DFT results

KLi₂F₃ in I4/mmm; DFT (r2SCAN); formation energy -3.1 eV atom⁻¹